Computed values

cubic GaMn3 [#225], at 1.5 GPa by PBEsol → unit-cell parameter a 5.709 angstrom, density 8.373 g/cm³, average distance from each atom to its closest neighbor 2.472 angstrom, shortest Ga–neighbor distance in the first coordination shell 2.472 angstrom, longest Ga bond length in the first coordination shell 2.472 angstrom, volumetric change -0.825 % [experimental value: GaMn3 (D0_3, Fm-3m): a = 5.91 Å (cubic, out-of-plane parameter, film on V (001)); GaMn3 (tetragonal, I4/mmm) at ambient pressure: density = 7184 kg/m³ (300 K, from X-ray cell)]
rhombohedral Sn [#166] by r2SCAN+SOC → density of states within about 0.2 eV of the Fermi energy 0.520 states/eV per atom, average band velocity magnitude at EF 12.92 10⁵ m/s